formula & symmetry & theory & result \\
\hline
LaYCo17 & No. 160 & r²SCAN & average volume of lanthanum atoms by Bader partitioning 18.9 Å³; average volume of yttrium atoms by Bader partitioning 14.2 Å³; average volume of cobalt atoms by Bader partitioning 12.4 Å³ \\
NaCuZrSe2S & No. 63 & r²SCAN & average volume of sodium atoms by Bader partitioning 10.0 Å³; average volume of copper atoms by Bader partitioning 13.0 Å³; average volume of zirconium atoms by Bader partitioning 13.1 Å³; average volume of selenium atoms by Bader partitioning 32.1 Å³; average volume of sulfur atoms by Bader partitioning 26.1 Å³ \\
Rb3U4O12 & No. 166 & r2SCAN+U & average volume of rubidium atoms by Bader partitioning 21.6 Å³; average volume of uranium atoms by Bader partitioning 15.3 Å³; average volume of oxygen atoms by Bader partitioning 15.3 Å³ \\
C7H3N2O6Rb & C2/c & r2SCAN+rVV10 & average volume of rubidium atoms by Bader partitioning 26.3 Å³; average volume of carbon atoms by Bader partitioning 8.8 Å³; average volume of oxygen atoms by Bader partitioning 17.1 Å³; average volume of nitrogen atoms by Bader partitioning 6.7 Å³; average volume of hydrogen atoms by Bader partitioning 5.9 Å³ \\
CoNiPdPt & No. 119 & r²SCAN & average volume of cobalt atoms by Bader partitioning 10.1 Å³; average volume of nickel atoms by Bader partitioning 10.6 Å³; average volume of palladium atoms by Bader partitioning 14.7 Å³; average volume of platinum atoms by Bader partitioning 17.5 Å³ \\
W3Al2GeSi3 & No. 5 & r²SCAN & average volume of tungsten atoms by Bader partitioning 18.7 Å³; average volume of aluminum atoms by Bader partitioning 5.5 Å³; average volume of germanium atoms by Bader partitioning 14.2 Å³; average volume of silicon atoms by Bader partitioning 15.3 Å³ \\
La2Zn3Ga4Al & No. 115 & r²SCAN & average volume of lanthanum atoms by Bader partitioning 22.9 Å³; average volume of zinc atoms by Bader partitioning 17.4 Å³; average volume of gallium atoms by Bader partitioning 21.4 Å³; average volume of aluminum atoms by Bader partitioning 12.8 Å³ \\
KLiBiF6 & P-31c & r²SCAN & average volume of potassium atoms by Bader partitioning 20.8 Å³; average volume of lithium atoms by Bader partitioning 3.0 Å³; average volume of bismuth atoms by Bader partitioning 15.0 Å³; average volume of fluorine atoms by Bader partitioning 17.6 Å³ \\
LiAsSe2 & No. 9 & r²SCAN & average volume of lithium atoms by Bader partitioning 4.1 Å³; average volume of arsenic atoms by Bader partitioning 20.5 Å³; average volume of selenium atoms by Bader partitioning 33.2 Å³ \\
Sr2AuSb2 & No. 12 & r2SCAN+rVV10 & average volume of strontium atoms by Bader partitioning 20.8 Å³; average volume of gold atoms by Bader partitioning 30.8 Å³; average volume of antimony atoms by Bader partitioning 40.5 Å³ \\
La5PdBi2 & Pnma & r2SCAN+rVV10 & average volume of lanthanum atoms by Bader partitioning 27.7 Å³; average volume of palladium atoms by Bader partitioning 33.9 Å³; average volume of bismuth atoms by Bader partitioning 42.9 Å³ \\
Li2BeH4 & P21/c & r²SCAN & average volume of lithium atoms by Bader partitioning 3.6 Å³; average volume of beryllium atoms by Bader partitioning 2.1 Å³; average volume of hydrogen atoms by Bader partitioning 12.4 Å³ \\
Ta2RuAu & No. 139 & r²SCAN & average volume of tantalum atoms by Bader partitioning 14.1 Å³; average volume of ruthenium atoms by Bader partitioning 17.5 Å³; average volume of gold atoms by Bader partitioning 19.5 Å³ \\
Ba5Sr & Cm & r²SCAN & average volume of barium atoms by Bader partitioning 61.6 Å³; average volume of strontium atoms by Bader partitioning 73.9 Å³ \\
Ca6Cu2Ga & No. 71 & r²SCAN & average volume of calcium atoms by Bader partitioning 18.7 Å³; average volume of copper atoms by Bader partitioning 37.2 Å³; average volume of gallium atoms by Bader partitioning 57.0 Å³ \\
U3Ni3Sb4 & No. 220 & r²SCAN & average volume of uranium atoms by Bader partitioning 21.1 Å³; average volume of nickel atoms by Bader partitioning 14.7 Å³; average volume of antimony atoms by Bader partitioning 25.6 Å³ \\